Computed values

low-density a-InGaZnO4 (ρ = 4.75 g/cm³), Zn atom (bonded to 3 O; 3.52 Å from the defect) at interstitial H (charge +1; as a hydroxyl; nearest metals Zn at 2.5 Å, In at 2.6 Å, Zn at 2.6 Å, In at 2.8 Å and In at 3.0 Å) by HSE06 on r2SCAN geometries (remark: such values missed their lab check; a learned potential made the glass) → nuclear quadrupole coupling constant C_Q of ⁶⁷Zn -50.3 MHz